First-principles data

AuPd₂InSn₂, (101̄0) surface slab, ~12 Å thick, indexed on the ordered crystal's axes, outermost Sn replaced by Cu
functional: HSE
D(E) averaged from about 0.2 eV below to about 0.2 eV above EF: 0.324 states/eV per atom

NbW₄Mo [C2/m, no. 12], (1 0 0) surface, film 3.9 angstroms in thickness
functional: SG4
D(E) averaged from about 0.2 eV below to about 0.2 eV above EF: 0.993 states/eV per atom

Zr3Ti2N5 [Immm], (010) surface, 8.9 Å film
functional: DFT-LDA
D(E) averaged from about 0.2 eV below to about 0.2 eV above EF: 0.486 states/eV per atom

TiPt₂Al₄ [R3̄m, no. 166]
functional: PBEsol+SOC
D(E) averaged from about 0.2 eV below to about 0.2 eV above EF: 0.579 states/eV per atom
largest on-site spin moment: 0.493 Bohr magnetons
largest magnitude of the atomic orbital moment μL: 0.014 Bohr magnetons